DFT results

Zr₅PtSb₃ (zirconium platinum antimonide) [P6₃/mcm] | r2SCAN | density: 8.80 g/cm^3 | signed distance to the hull of all other phases (positive above): -4 meV/atom | E_coh per atom: 5.56 eV per atom | DOS at E_F: 0.55 per eV per atom
Ag₃TeBr [P2₁3] | r²SCAN+rVV10 | density: 6.73 g/cm^3 | signed distance to the hull of all other phases (positive above): 79 meV/atom | E_coh per atom: 2.85 eV per atom
AgMgAlTe₃ (silver magnesium aluminum telluride) [C222₁] | r²SCAN+rVV10 | density: 4.80 g/cm^3 | signed distance to the hull of all other phases (positive above): 7 meV/atom | E_coh per atom: 3.29 eV per atom
Ca3SiO [P63/mmc] | r²SCAN+rVV10 | density: 2.12 g/cm^3 | signed distance to the hull of all other phases (positive above): 278 meV/atom | E_coh per atom: 4.26 eV per atom
Ba₄Mn₄MoO₃(PO₄)(P₂O₇)₃ [P1] | r²SCAN+U | density: 4.27 g/cm^3 | signed distance to the hull of all other phases (positive above): 33 meV/atom
Cd2BeSe3 [Cmc21] | r²SCAN+rVV10 | density: 5.45 g/cm^3 | signed distance to the hull of all other phases (positive above): 14 meV/atom | E_coh per atom: 3.23 eV per atom
NH4Cd2F5 [Pmmn] | r²SCAN+rVV10 | density: 4.62 g/cm^3 | E_coh per atom: 3.48 eV per atom
Ac₄CdP₄Te [P3m1] | r2SCAN | density: 6.63 g/cm^3 | signed distance to the hull of all other phases (positive above): 37 meV/atom | E_coh per atom: 4.59 eV per atom
Ra2P2S6 [P-1], no spin | r²SCAN+rVV10 | density: 4.51 g/cm^3 | E_coh per atom: 4.26 eV per atom
La2AlO4 [I4/mmm] | r2SCAN | density: 6.85 g/cm^3 | signed distance to the hull of all other phases (positive above): 105 meV/atom | E_coh per atom: 6.65 eV per atom | DOS at E_F: 0.27 per eV per atom
Ge4Re3Te3 [Im-3m] | r²SCAN+rVV10 | density: 10.78 g/cm^3 | signed distance to the hull of all other phases (positive above): 171 meV/atom | E_coh per atom: 4.68 eV per atom
Ta₅C₃N₃ [C2/m] | r2SCAN | density: 12.85 g/cm^3 | signed distance to the hull of all other phases (positive above): 99 meV/atom | E_coh per atom: 7.86 eV per atom | DOS at E_F: 0.25 per eV per atom
B₁₁C₃N₁₀ [P6̄m2] | r2SCAN | density: 2.16 g/cm^3 | signed distance to the hull of all other phases (positive above): 44 meV/atom | E_coh per atom: 6.88 eV per atom
CaPbBi₂Mn₄Al₂O₁₆ [Pm] | r²SCAN+rVV10 | density: 6.35 g/cm^3 | signed distance to the hull of all other phases (positive above): 32 meV/atom | E_coh per atom: 5.21 eV per atom
Hf5PdGe2 [Cmcm] | r2SCAN | density: 12.40 g/cm^3 | signed distance to the hull of all other phases (positive above): 104 meV/atom | E_coh per atom: 6.06 eV per atom | DOS at E_F: 0.63 per eV per atom
La2NiBi [Pnma] | PBEsol | density: 8.18 g/cm^3 | signed distance to the hull of all other phases (positive above): 0 meV/atom | DOS at E_F: 1.06 per eV per atom
intermetallic LuSc₂WRu₄ [R3̄m] | r2SCAN | density: 10.84 g/cm^3 | signed distance to the hull of all other phases (positive above): -3 meV/atom | E_coh per atom: 6.19 eV per atom | DOS at E_F: 0.28 per eV per atom
Bi₄Si₃S₁₂ [I4̄3d] | r2SCAN | density: 4.48 g/cm^3 | signed distance to the hull of all other phases (positive above): 136 meV/atom | E_coh per atom: 3.53 eV per atom
intermetallic ScNb₂Tc₂ [R3̄m] | r2SCAN | density: 8.46 g/cm^3 | signed distance to the hull of all other phases (positive above): 55 meV/atom | E_coh per atom: 6.16 eV per atom | DOS at E_F: 0.51 per eV per atom
Al₄BiSb₃ (aluminum bismuth antimonide) [P4̄3m] | r²SCAN+rVV10 | density: 4.75 g/cm^3 | signed distance to the hull of all other phases (positive above): 9 meV/atom | E_coh per atom: 3.41 eV per atom
Nb2InC MAX phase [P63/mmc] | r2SCAN | density: 8.21 g/cm^3 | signed distance to the hull of all other phases (positive above): -48 meV/atom | E_coh per atom: 6.24 eV per atom | DOS at E_F: 0.42 per eV per atom; vs experiment: density = 8.3 g/cm³
Pb₂HfO₆ (lead hafnium oxide) [Pbcn] | r2SCAN | density: 9.63 g/cm^3 | signed distance to the hull of all other phases (positive above): 17 meV/atom | E_coh per atom: 5.12 eV per atom
intermetallic Th₄ZrAgIn₂ [I4/mcm] | r2SCAN | density: 10.20 g/cm^3 | E_coh per atom: 4.86 eV per atom | DOS at E_F: 1.107 per eV per atom
MnU₄N₈ (manganese uranium nitride) [P1̄] | r2SCAN | density: 10.41 g/cm^3 | signed distance to the hull of all other phases (positive above): 152 meV/atom | E_coh per atom: 6.22 eV per atom | DOS at E_F: 0.39 per eV per atom